First-principles data

Calculations on an O atom (bonded to 1 In and 2 Ga; 3.72 Å from the defect) at an O vacancy (charge +2; the missing O was bonded to 1 In, 1 Ga and 1 Zn; nearest metals Zn at 2.3 Å, In at 3.3 Å, Ga at 3.3 Å and In at 3.6 Å) in InGaZnO4 in a low-density amorphous state at 4.75 g/cm³ with r²SCAN (remark: such values missed their lab check; a learned potential made the glass) yield a ¹⁷O quadrupolar coupling constant C_Q of 5.39 MHz and an asymmetry parameter of the nuclear quadrupole interaction of 0.33.